With DFT (PBE), we obtain for Li3Ag (Pm-3m) (remark: doubtful: the cell and its end members may not have kept one structure) an energy of mixing from Li and Ag in the Fm-3m structure of -140.3 meV/atom.

With DFT (PBEsol), we obtain for LiAg3 (Pm-3m) (remark: doubtful: the cell and its end members may not have kept one structure) an energy of mixing from Li and Ag in the Fm-3m structure of -130.3 meV/atom.